{"formula": "wurtzite aluminium nitride", "case": "Si at the Al position (SiAl), q = -1, point group Cs", "xc": "RPBE at r2SCAN's lattice", "mean separation of the defect's silicon atom from 3 neighbouring nitrogen atoms [angstrom]": 1.826}